Computed values

compound & system & method & remark & result \\
\hline
4H-SiC & substitutional P on the Si site complexed with a C vacancy defect, C k site and Si k site, total magnetization 1 μB at defect charge +2 and 0 μB at +1, relaxed to a metastable local minimum at charge +1 & r²SCAN & such values missed their lab check & Franck–Condon shift d$_{FC}$ in charge state +2, from the geometry of charge state +1 0.43 eV; mean number of phonons emitted (Huang–Rhys factor) on relaxing in charge state +2 from the charge +1 geometry 8.3; effective phonon energy ħΩ in charge state +2, along the +2/+1 configuration coordinate 45 meV; Franck–Condon shift d$_{FC}$ in charge state +1, from the geometry of charge state +2 0.42 eV; mean number of phonons emitted (Huang–Rhys factor) on relaxing in charge state +1 from the charge +2 geometry 8.0; effective phonon energy ħΩ in charge state +1, along the +2/+1 configuration coordinate 46 meV \\
initially clean Al(111) surface with Cl at a coverage of 1.2 × 10¹⁴ cm⁻² & recoil ejection of Cl from the surface, outermost Cl coordinated to 1 Al of the surface, one run after a 4.799 eV kick straight out along the normal, lateral cell area 0.83 nm², 0 K & r2SCAN molecular dynamics & the fragment may still share charge with the slab where its flight was stopped & potential energy change ΔV at 10.26 fs along the trajectory 0.66 eV; potential energy change ΔV at 22.32 fs along the trajectory 1.53 eV; potential energy change ΔV at 36.21 fs along the trajectory 2.21 eV; potential energy change ΔV at 49.36 fs along the trajectory 2.65 eV; potential energy change ΔV at 67.1 fs along the trajectory 3.06 eV; potential energy change ΔV at 83.32 fs along the trajectory 3.35 eV \\
N on O's site near the interface of amorphous SiO2 on amorphous InGaZnO4 & 5.5 Å into the amorphous SiO2 from interface 1, at a site bonded to 2 Si & HSE06 & one site in one model; includes a wider rearrangement of the stack; not converged with the cell's size; an unsure charge correction; this method missed its lab check & (+3/+2) charge transition level above the a-SiO$_{2}$ VBM 1.84 eV; thermodynamic transition level (+3/+2), energy below the conduction band minimum of amorphous SiO$_{2}$ 5.63 eV \\
diamond-cubic Ge & substitutional Al atom complexed with a substitutional In atom, μ$_{tot}$(q = 0) = 0 μB, μ$_{tot}$(q = -1) = 1 μB & HISS + one-dimensional multiphonon theory with HSE06 coupling & the pair isn't bound at some charges; from an extrapolated curve; other routes probably dominate; such values missed their lab check badly, and real capture can be far faster & σ$_{n}$ (direct multiphonon, 300 K, q = 0) 2.4e-19 cm² \\
dissociation step [Pt(CH$_{3}$N$_{5}$)(OH)(H$_{2}$O)$_{2}$]⁺ = [Pt(CH$_{2}$N$_{5}$)(OH)(H$_{2}$O)$_{2}$] + H⁺ (aqueous) & ligand, in any protonation state: 5-aminotetrazolate & r2SCAN-D4/SMD//B3LYP-D4 with no outer waters and a literature proton hydration energy & the same calculation in ωB97M-V/SMD missed its lab check; the method's mean absolute error on like measurements is 4.0 log units & pKa (25 °C) 3.5 \\
unpassivated MgO(100) surface & reaction NH3 → NH2* + H* (dissociative adsorption), slab model with a 1.41 nm² lateral cell & HSE06-D3(BJ)//r2SCAN+rVV10 & not checked against measurements & reactant adsorption energy (negative if bound) -0.67 eV \\
Cu/Ag(111) (single adatom, 3% biaxial compression) & - & PBEsol & not checked against measurements & lowest hopping diffusion barrier 0.069 eV \\
OH-terminated amorphous Al$_{2}$O$_{3}$ (7.2 OH nm⁻²) & surface Al atom (bonded to 4 O, and to N of the adsorbate; 1.7 Å below the adsorbate-free surface's top heavy atom) beside intact adsorbed ZrCp(NMe2)3, surface coverage 0.45 nm⁻² & r2SCAN ΔSCF on r2SCAN+rVV10 geometries & its lab check passed, but had no case like this; one small patch, and a learned potential made the glass; the surface is metastable, as it has a lower form; at best metastable, as a reacted form is lower; a bond of the surface opens & aluminum 2p3/2 core-electron binding energy shift (ΔCEBE) from the same level in the substrate 0.30 eV; initial-state contribution to the Al 2p3/2 core-level shift relative to the substrate peak 0.37 eV; final-state contribution to the Al 2p3/2 core-level shift relative to the substrate peak -0.07 eV \\